DFT results

r²SCAN+rVV10 predicts that orthorhombic Hf6Co4Cu5Au (Amm2, #38) (-2.4% uniaxial strain along [001], other dimensions held) has a DOS near EF (about ±0.4 eV) of 0.687 states/eV per atom, a strain energy per atom of 6.608 meV/atom and a σ (uniaxial, tension positive) of -5.689 GPa.